Cd2CuS4Zn [I-42m] was studied in r2SCANh (remark: the magnetic order is undecided), where its net magnetic moment μ equals 0.00 Bohr magnetons per atom.
Within r2SCAN+U ΔSCF, scaled to measurement, Ba3Ga2N4 [Pnna] is found to have an est. first 4f-to-5d transition energy of Ce(III) in absorption of 2.31 eV.
AsMn2Te [Pna21] (face: (1 2 0)) was studied in the study of a magnetic slab (r2SCAN), where its m_surf − m_bulk for the most magnetic element equals 0.05 Bohr magnetons.
Within DFT (r2SCAN), MoO4Ta [I41md] is found to have a modulus of rigidity (G) of 81 GPa and a Young's modulus of elasticity of 218 GPa.
AsGa3S3 [Cmc21] was studied in r2SCAN+rVV10, where its V/N equals 22.2 Å³/atom.
Within DFT (r2SCAN), the (210) surface of Nb3Ag [Pm-3n] is found to have an E_surf of 2.19 J/m^2.
CoPt2 [P63mc] was studied in DFT (PBEsol), where its average surface energy of the equilibrium crystal shape equals 1.78 J/m^2, its percentage area of the main crystallographic form in the equilibrium habit equals 38 %, its particle flatness (Wulff model) equals 1.47, its crystal elongation from the Wulff construction equals 1, its ECS sphericity equals 0.88 and its E_f of a 5 nm nanoparticle equals 0.175 eV atom⁻¹.
Al2Ba2La3O9 [I4/mmm] was studied in DFT (r2SCAN), where its V/N equals 14.2 Å³/atom.
Within DFT (r2SCAN), GaMo6N2Ni3 [R32] is found to have a density of 9.56 g/cm3, a cohesion energy of 5.33 eV atom⁻¹ and a density of states at the Fermi level of 0.622 per eV per atom.
Within DFT (r2SCAN), Ag2Al2Ti [Cmmm] is found to have a density of 6.48 g/cm3, an E_hull (compound itself excluded from the hull) of 58 meV per atom, a cohesion energy of 3.74 eV atom⁻¹ and a density of states at the Fermi level of 0.42 per eV per atom.
Within DFT (r2SCAN), Ca3In2P4 [Pnnm] is found to have a net magnetic moment μ of 0.00 Bohr magnetons per atom.
B2Be3N4 [P63mc] was studied in DFT (r2SCAN), where its heat of formation equals -1.10 eV atom⁻¹.